DFT-r2SCAN gives cubic Laves phase Co2Lu (Fd-3m, no. 227) a ΔE_f of -0.20 eV atom⁻¹.
G0W0@r²SCAN (with r²SCAN's spin-orbit coupling added) gives InBiTeO6 (P312, no. 149) a minimum vertical band gap from one-shot GW with spin-orbit coupling of 3.32 eV and a calculated offset of the smallest direct gap above the band gap in G0W0 with SOC of 0.02 eV.
DFT-r2SCAN gives Ta8Ba7O24 (I4/mmm, no. 139) a magnetic moment per atom of 0.00 Bohr magnetons per atom.
a learned potential, on slabs that it relaxed and DFT didn't gives ZnAs2O4 (P42/mbc, no. 135) an average surface energy of the equilibrium crystal shape from slabs relaxed with a machine-learned potential rather than DFT of 0.43 J/m^2, a fractional contribution of the dominant facet family to the Wulff surface area, using MLFF-relaxed rather than DFT-relaxed slabs of 52 %, a flatness of the Wulff construction from slabs optimized with a machine-learned interatomic potential and not with DFT of 1, an equilibrium morphology elongation (slabs optimised with an ML potential, not with DFT) of 1.59 and a Wulff shape sphericity (MLIP-relaxed slabs, no DFT relaxation) of 0.88.
r²SCAN+rVV10 predicts that LiGe3P3 (P4/m, no. 83) has a cell volume per atom of 22.7 Å³ per atom.
DFT-PBEsol predicts that InMn2N (P63/mmc, no. 194) (compare: mixture) has a GGA-PBEsol atomic volume of 12.31 Å³ per atom, a formation energy calculated with the PBEsol functional of -0.159 eV atom⁻¹ and a largest atomic magnetic moment calculated with the PBEsol functional of 2.10 Bohr magnetons.
DFT-r2SCAN predicts that B2 PdHf (211) has a surface energy σ of 1.68 J/m^2.
DFT-r2SCAN predicts that MoTh2O5 (121) (I4/m, no. 87) has a surface energy σ of 1.06 J/m^2.
DFT-r2SCAN predicts that WLu6O12 (R-3, no. 148) has a ρ of 9.67 g cm⁻³, an E_hull (compound itself excluded from the hull) of -9 meV/atom and a cohesive energy (E_coh) of 7.13 eV atom⁻¹.
DFT-r2SCAN gives V2Sb (I4/mmm, no. 139) a cell volume per atom of 18.3 Å³ per atom.
DFT-r2SCAN predicts that Ag2CdGeS4 (Pmn21) has a calculated band gap of 1.08 eV. As measured, Ag2CdGeS4 (orthorhombic, Pna2_1, Pna21) has a band gap of 2.32 eV.
r²SCAN+rVV10 predicts that HfSrGe2O7 (C2, no. 5) has a G-modulus of 56 GPa and a tensile modulus of 144 GPa.